Calculated properties

formula; system; theory; remark; result
P substituting for Si at the coincidence interface of tetragonal MoSi2(110) with Si-terminated 3C-SiC(111); one solute atom per 0.71 nm², matched at 4:9 surface cells, rotated by 0.1°, SiC strained by -2% and -2.3%; PBEsol; "the same calculation in r2SCAN missed its lab check; an idealized interface, with no sites tried inside the SiC"; change in ideal work of separation per segregant atom, Rice-Wang thermodynamic model, segregant on the MoSi2 fracture surface (negative if embrittling) 0.19 eV
Sb substituting for Si at the (112)[1-10] symmetric tilt grain boundary in C11b WSi2; one solute atom per 0.82 nm²; RPBE; not checked against measurements; ΔW_sep per solute atom (Rice-Wang), solute at the most stable site of either fracture surface, negative for embrittlement -1.92 eV